{"compound": "Al(100) deposited on tetragonal HfO2(001)", "method": "r2SCAN+rVV10", "shortest distance across [Å]": 1.82, "interface dipole [eV]": 0.24}
{"compound": "GeSb2Te4(0001) deposited on AlP(110)", "method": "r2SCAN+rVV10", "work of separation [J/m²]": 0.34, "shortest distance across [Å]": 2.90, "interface dipole [eV]": -0.55}
{"compound": "interface between Rh3Se8 and α-Ga2O3(0001)", "method": "r2SCAN with HSE06 band edges", "remark": "this method failed its lab check", "electron barrier [eV]": 2.93, "hole barrier [eV]": 1.70}
{"compound": "ZrW2 on GaN(10-10)", "method": "DFT-r2SCAN", "interface energy [J/m²]": 0.48}
{"compound": "CuInSe2(110)/GaAs(110) junction", "method": "r2SCAN+rVV10", "remark": "this method missed its lab check", "conduction offset (film less substrate) [eV]": -0.81}
{"compound": "F-43m CdS(111)A on R3m InSe(0001)", "method": "r2SCAN+rVV10 with HSE06 band edges", "valence offset (film less substrate) [eV]": 0.27, "conduction offset (film less substrate) [eV]": 1.25}
{"compound": "Sc(0001)/YF3(001) interface", "method": "r2SCAN+rVV10 with HSE06 band edges", "electron barrier [eV]": 2.68}
{"compound": "Ni3Ge(110) deposited on PbTe(100)", "method": "r2SCAN+rVV10", "remark": "this method failed a lab check: work of separation", "work of separation [J/m²]": 2.08}
{"compound": "PaIr3(100) deposited on LaOF(001)", "method": "r2SCAN+rVV10", "shortest distance across [Å]": 2.24, "interface dipole [eV]": -0.59}
{"compound": "F-43m CdS(110) on Fm-3m K2SiF6(110)", "method": "r2SCAN+rVV10 with HSE06 band edges", "valence offset (film less substrate) [eV]": 4.44, "conduction offset (film less substrate) [eV]": -3.65}
{"compound": "interface between ErPt2 and AlGaAs2(110)", "method": "DFT-r2SCAN", "interface energy [J/m²]": 0.47}
{"compound": "amorphous BYO3 deposited on GaN", "method": "r2SCAN with hybrid band edges", "remark": "a learned potential made the glass", "hole barrier [eV]": 1.342}
{"compound": "AlNbO4(001) with a Nb4N5(100) overlayer", "method": "r2SCAN+rVV10 with HSE06 band edges", "remark": "this method failed a lab check: a barrier's change between two metals on one substrate", "electron barrier [eV]": 0.38, "hole barrier [eV]": 4.74}
{"compound": "interface between CaSi and Si(001), with segregated N", "method": "r2SCAN with HSE06 band edges", "remark": "this method failed its lab check", "electron barrier [eV]": 0.45, "hole barrier [eV]": 0.67}
{"compound": "NaAlF4(010) deposited on Ge2ON2(110)", "method": "r2SCAN+rVV10", "work of separation [J/m²]": 0.74, "shortest distance across [Å]": 1.96, "interface dipole [eV]": -1.43}
{"compound": "InGaAs2(001) [zincblende (100)] deposited on PbZrO3(001)", "method": "r2SCAN+rVV10", "work of separation [J/m²]": 1.21, "shortest distance across [Å]": 1.88, "interface dipole [eV]": 1.01}